Calculated properties

| Compound | Case | Method | Remark | Result |
|---|---|---|---|---|
| clean GaN(101̄0) surface | surface Ga atom (bonded to 3 N, and to N of the adsorbate; level with the adsorbate-free surface's top heavy atom) beside intact adsorbed NH3, surface coverage 1.01 nm⁻² | r²SCAN on r²SCAN+rVV10 geometries | - | ground-state QTAIM charge of Ga 1.62 e; q_Bader(Ga) with the core hole (hole charge included) 1.94 e |
| bare β-Ga2O3(010) | surface Ga atom (bonded to 3 O, and to N of the adsorbate; 0.2 Å below the adsorbate-free surface's top heavy atom; one of 3 alike) beside intact adsorbed HfCp(NMe2)3, coverage 0.73 per nm² | r²SCAN on r²SCAN+rVV10 geometries | the surface is metastable, as it has a lower form; partly dissociated, with a bond stretched by over 18%; a bond of the surface opens | ground-state QTAIM charge of Ga 1.82 e; q_Bader(Ga) with the core hole (hole charge included) 2.15 e; initial-state Ga 2p3/2 CLS range over like atoms (max − min) 0.46 eV |
| zinc-blende GaP | gallium-site vacancy adjacent to oxygen replacing phosphorus, charge -2, atom: Ga with 1 O at 1.99 Å and 3 P at 2.38 to 2.40 Å, 2.0 Å from the defect | r2SCAN | - | Ga Bader charge q (ground state) 1.03 e; Bader charge difference Δq of Ga (defective minus pristine crystal) 0.23 e |